Cs4Sb2O5 [Amm2] by r²SCAN -> E_form -1.59 eV atom⁻¹
Sr3SnSe4 [R-3m] by r²SCAN+rVV10 -> E_form -1.87 eV atom⁻¹
KH₃F₄ [No. 146] by r²SCAN -> E_form -2.05 eV atom⁻¹; vs experiment: KH3F4 (phase not stated): formation enthalpy = -373 kcal/mol (298 K)
Ti₃PtC₂ [No. 194] by r²SCAN -> E_form -0.96 eV atom⁻¹
NaLi₂BaH₅ [No. 123] by r²SCAN -> E_form -0.47 eV atom⁻¹
NiCu₂Zn₃ [No. 123] by r²SCAN -> E_form -0.15 eV atom⁻¹
ReMnIr₂ [No. 25] by r²SCAN -> E_form -0.28 eV atom⁻¹
zircon-type NdVO₄ by GGA-PBEsol -> E_form -3.04 eV atom⁻¹
Cs₂Cu₅Au₁₃ [No. 12] by GGA-PBE -> E_form -0.08 eV atom⁻¹
In₂ZrBr₆ [No. 87] by r²SCAN+rVV10 -> E_form -1.24 eV atom⁻¹
YRh₂Si₂ [No. 139] by GGA-PBEsol -> E_form -1.18 eV atom⁻¹
α-Rh₂As by r²SCAN -> E_form -0.53 eV atom⁻¹
LiBiCr₂O₈ [No. 143], no spin by r²SCAN+rVV10 -> E_form -1.74 eV atom⁻¹
fluorite-type SnO₂ by GGA-PBE -> E_form -1.36 eV atom⁻¹; vs experiment: SnO2 (tetragonal, P42/mnm): formation enthalpy = -580.7 kJ/mol (298 K)
Pt₃Te₂ [No. 155] by r²SCAN -> E_form -0.26 eV atom⁻¹
Ca₃Cu₂Si₂ [No. 71] by r²SCAN -> E_form -0.34 eV atom⁻¹
MgZn₇C₄O₁₆ [No. 6] by r²SCAN -> E_form -1.54 eV atom⁻¹
LaBi₂SbO₆ [No. 13] by r²SCAN -> E_form -1.95 eV atom⁻¹
PaAl₄ [No. 139] by BEEF-vdW -> E_form -0.15 eV atom⁻¹
Sm₂Bi₄O₉ [No. 18], no spin by r²SCAN -> E_form -2.09 eV atom⁻¹
ZrNF [No. 69] by r²SCAN+rVV10 -> E_form -2.85 eV atom⁻¹
α-ZrNCl [No. 59] by HSE06+D3 -> E_form -2.00 eV atom⁻¹
UCu₄Al₈ [No. 139] by r²SCAN -> E_form -0.28 eV atom⁻¹
YCo₄In [No. 216] by GGA-PBE -> E_form -0.13 eV atom⁻¹
CuIrO2 [P63/mmc] by r²SCAN -> E_form -0.56 eV atom⁻¹
SnS₂Br₂ [No. 14] by HSE06+D3 -> E_form -0.46 eV atom⁻¹
LiOH·H₂O [No. 12] by r²SCAN -> E_form -1.36 eV atom⁻¹; vs experiment: formation enthalpy = -788 kJ/mol for LiOH(H2O)
zinc-blende ZnS [No. 216] by r²SCAN+rVV10 -> E_form -0.97 eV atom⁻¹; vs experiment: formation enthalpy = -205.98 kJ/mol (sphalerite, 298.15 K)
V₃Zn₂Ga₂Al₅ [No. 123] by r²SCAN -> E_form -0.27 eV atom⁻¹
TiTc₄OsN₂ [No. 187] by r²SCAN -> E_form -0.52 eV atom⁻¹
Cs₂Zn₈O₉ [No. 166] by r²SCAN+rVV10 -> E_form -1.51 eV atom⁻¹
ZrTa₄Si₄ [No. 4], no spin by r²SCAN+rVV10 -> E_form -0.70 eV atom⁻¹